First-principles data

Compound  Space group  System  Method  Remark  Result
bare InAs(110)  -  reaction WF6 → WF5* + F* (dissociative adsorption), 1.57 nm² cell  r2SCAN+rVV10  -  W-As bond length of the newly formed bond in the product 2.49 Å; F-In bond length of the newly formed bond in the product 1.98 Å
a-Al₂O₃/a-InGaZnO₄ stack  -  added F atom (bonded to 3 Al at 1.92 to 2.08 Å; 1.3 Å into the amorphous Al2O3 from the interface) at W on Ga's site with added F (charge +2; at the interface) in a stack  PBEsol ΔSCF on HSE06 geometries  atoms' shifts narrowly missed their lab check; one small model of the interface; includes a wider rearrangement of the stack; atoms move off their sites  core-level F 1s binding energy (on a scale that puts the mean O 1s line of the amorphous Al2O3 at 531 eV, calibrated to one measured line of each element) 686.49 eV
F2 adsorbed on amorphous HfO2 with 6.7 F per nm²  -  coverage 0.84 per nm², intact  r2SCAN+rVV10  not checked against measurements; partly dissociated, with a bond stretched by over 18%; one small patch, and a learned potential made the glass; the surface is metastable, as it has a lower form; at best metastable, as a reacted form is lower in r2SCAN+rVV10  adsorption energy E_ads (negative = exothermic) -0.50 eV
orthorhombic zirconium disilicide (ZrSi₂)  Cmcm, no. 63  vacancy-mediated cobalt diffusion, replacing Zr, paired with a vacancy on the Zr sublattice, axis lengths c < a < b  PBEsol on r2SCAN geometries  not checked against measurements; activation energies built on it missed their lab check  energy barrier for migration parallel to [100] 3.81 eV; upper limit of the migration energy within the (010) plane 3.98 eV; upper-bound activation energy for migration in three dimensions 5.22 eV; maximum saddle-point energy of the dopant-moving jumps, with the lowest dopant–vacancy pair as zero 2.70 eV
Pd2Si  P-62m  Al on Pd's site, the lowest of the inequivalent sites, rich limits set by the pure elements or spontaneous vacancies, ignoring other compounds  r²SCAN  not checked against measurements  Al impurity formation energy in the Pd-rich limit, referenced to bulk Al 0.49 eV; Al impurity formation energy in the Si-rich limit, referenced to bulk Al -0.54 eV
hydroxylated bixbyite In2O3(111), with 3.4 bridging OH per nm²  -  surface In atom (bonded to 5 O, and to F of the adsorbate; 1.7 Å below the adsorbate-free surface's top heavy atom) beside reacted HF (split into F (on In) and H (on O)), coverage 0.56 per nm²  r2SCAN on r2SCAN+rVV10 geometries  other products may be lower  ground-state Bader charge of In 1.96 e; net Bader charge of the core-ionized indium atom, core-hole charge included 2.41 e
amorphous ternary oxide containing gallium and zinc in a mole ratio of 1 to 2  -  H atom (neighbours Zn at 1.53 Å (which has 3 O); nearest O at 2.81 and 2.86 Å) at an O vacancy holding two H (charge 0; as two H on metals; the missing O was bonded to 1 Ga and 3 Zn; nearest metals Ga at 1.8 Å, Zn at 2.1 Å, Zn at 2.2 Å, Zn at 3.1 Å and Zn at 3.2 Å)  HSE06 on r2SCAN geometries  such values missed their lab check, which had only other elements; a learned potential made the glass; includes a lasting rearrangement of the glass  ²H quadrupole coupling constant C_Q 0.072 MHz; electric-field-gradient (EFG) asymmetry η 0.04
Al(CH3)2Cl adsorbed on Al/Sc-terminated Al3Sc(111) precovered with 7.7 Br per nm²  -  1.16 nm² cell  rev-vdW-DF2  this method missed its lab check on clean surfaces; an adsorbed state may be short-lived; it binds differently on the clean surface  ΔΔE_ads vs. clean surface (positive = weaker binding) 0.94 eV
am-InGaZnO₄  -  In atom (bonded to 5 O; 3.45 Å from the defect) at an O vacancy with one H 2.1 Å away (charge -1; as H on metal; the missing O was bonded to 1 Ga and 2 Zn; the metals nearest to the vacant site are Zn at 1.4 Å, Ga at 1.6 Å, Zn at 2.8 Å, Zn at 3.4 Å and Zn at 3.6 Å)  LAK on r2SCAN geometries  such values missed their lab check, which had only other elements; a learned potential made the glass; metals trap two of the electrons, and in HSE06 such forms are almost never as stable as charge +1  nuclear quadrupole interaction constant C_Q(¹¹⁵In) -200 MHz
beta-gallium(III) oxide  -  Zn_Ga-S_O complex, charge state +3, 6-fold coordinated Ga site and 4-fold coordinated O site, C1 symmetry but close to Cs  HSE06 at r2SCAN's lattice  -  average S–O bond length over 2 bonds to the defect S 1.564 Å
amorphous ternary oxide containing indium and gallium in a mole ratio of 1 to 5  -  O atom (bonded to 1 In and 2 Ga; 3.67 Å from the defect) at an O vacancy (charge +2; the missing O was bonded to 3 Ga; nearest metals Ga at 1.8 Å, Ga at 2.0 Å, Ga at 2.3 Å, Ga at 2.5 Å and Ga at 3.2 Å)  HSE06 on r2SCAN geometries  such values missed their lab check; a learned potential made the glass; includes a lasting rearrangement of the glass  electric quadrupole coupling constant C_Q of the O-17 nucleus 4.52 MHz
zinc-blende gallium arsenide  -  O_As-Be_Ga complex, charge -1, spin 1/2, about Cs symmetry, nucleus: Ga with 3 As at 2.46 Å, with the most spin  r2SCAN on HSE06 geometries  this charge is never the stable one; the isotropic part lacks core polarization; in a test radical the isotropic part was over 25% off the all-electron value  ⁶⁹Ga isotropic hyperfine coupling 1771 MHz; Ga-69 dipolar hyperfine constant A_dip (A∥ = A_iso + 2A_dip) 79.4 MHz
shorted metal-ferroelectric-metal structure of Pca2_1 Hf₀.₅Zr₀.₅O₂(001) with N-terminated TiN(111) as top and bottom electrodes  -  8 cation planes thick, ordered alloy, rock-salt TiN strained to fit the film, abrupt single-domain model, polarization counted from cubic fluorite, with 1 O removed for each outermost cation at its top interface  LDA on r2SCAN+rVV10 geometries  not checked against measurements; an electrode reconstructed  Δ[(φn,top + φn,bottom)/2] between polarization states (up − down) -2.12 eV; [E(P↑) − E(P↓)]/A 1.87 J/m2
dissociation of adsorbed AlHF into AlH* and F* on Al-terminated Ni₂Al₃(10-11)  -  -  optB88-vdW//rev-vdW-DF2  the same calculation in rev-vdW-DF2 missed its lab check  barrier height from the adsorbed reactant to the transition state 0.26 eV
As₂Se₃ in non-crystalline form  -  reaction As-As + HF → As-F + H-As of one molecule with one As-As bond, minimum encountered when sampling such bonds  r2SCAN on r2SCAN+rVV10 geometries  barely checked against measurements; a learned potential made the glass; probably about 0.2 eV too low, to judge by coupled cluster on molecules  reaction barrier measured from the free molecule and the empty glass 0.89 eV
In_4 cluster on α-cristobalite SiO₂(101) (2.4 OSiMe3/nm², 2.4 OH/nm²)  -  unreacted with the surface  r2SCAN+rVV10  this method missed its lab check; may include a change of the surface itself; an atom lies within the surface; the flat form isn't level  flat-lying to heaped or upright conversion energy -0.21 eV